First-principles data

LDA gives NbP (#194) (remark: doubtful: it includes the strain energy of another functional's geometry) an energy relative to the I41md structure of 522.1 meV/atom.